{"formula": "hexagonal ordered Ge1.5Si1.5N4", "sg": "P-6, hexagonal", "case": "C_N (next to 1 Ge and 2 Si), 1-in-24 replacement", "xc": "r2SCAN", "substitution energy [eV]": 3.05}